| Compound | Space group | Theory | Remark | Top optical phonon [cm⁻¹] |
|---|---|---|---|---|
| WMoO4 | Cm | PET-OMat-S+D3(BJ) (machine-learned potential) | without LO-TO splitting | 663 |
| Bi₂TeSe | R3̄m | PBEsol | without LO-TO splitting | 129 |
| Ta-Nb-Ru compound TaNbRu₂ | P4/mmm | PBEsol | without LO-TO splitting | 205 |
| FePtNi2 | Pmmm | EAM (force field) | without LO-TO splitting | 295 |